Calculated properties

Formula & Space group & System & Functional & Remark & Result \\
\hline
germanium carbide (GeC) & P$\bar{6}$m2 & Sn atom occupying a Ge lattice site (Sn$_{Ge}$) (3-fold site), 1 in 16 & PBEsol & - & calculated max. energy gap near E$_{F}$ 0.411 eV; calculated ε(lowest unoccupied) − ε(highest occupied) 0.411 eV \\
BaSrGeSe$_{4}$ & P2$_{1}$/m & As atom occupying a Se lattice site (As$_{Se}$) (site 2 of 3), 1 in 16 & r2SCAN & - & total spin magnetic moment of the cell 1 μ_B; largest atomic spin magnetic moment 0.385 μ_B \\
Pt$_{2}$CuAl(100) slab & I4/mmm & 9.9 Å film & PBEsol & - & specific surface energy 2.2 J m-2 \\
scheelite-type strontium chromate & - & vanadium atom occupying a Cr lattice site, 1 in 4 & HSE06 & - & substitution energy -0.9 eV \\
KYSiS$_{4}$ & P2$_{1}$ & - & r2SCAN & - & atomic volume 25 Å^3/atom \\
La$_{3}$PtTe$_{2}$(100) slab & I4/mmm & 8.9 Å film & r2SCAN & - & electron work function 3.0 eV \\
Rh$_{5}$GaS$_{8}$ & I$\bar{4}$m2 & neutral interstitial O atom (O$_{i}$), 28-atom cell & HSE12s & doubtful: the run may have ended in a false, metastable or unconverged electronic or spin state & DOS near E$_{F}$ (about ±0.4 eV) 0.265 states/eV per atom \\
SnAs4S7 & Cm & - & PBEsol & - & m$_{e}$* 0.20 m0 \\